Q: What does HSE06 give for the F<sub>O</sub>–Ga<sub>Sn</sub> complex in rutile SnO<sub>2</sub> (charge +1, spin 1/2, about Cs symmetry, nucleus: Sn with 6 O at 2.05 to 2.10 Å, 4.71 Å from the atom with the most spin, mean of 2 alike) (remark: the isotropic part lacks core polarization)?
A: The principal ¹¹⁹Sn hyperfine value (smallest in size) is 17.4 MHz, the principal ¹¹⁹Sn hyperfine value (middle in size) is 21.1 MHz and the principal ¹¹⁹Sn hyperfine value (largest in size) is 21.2 MHz.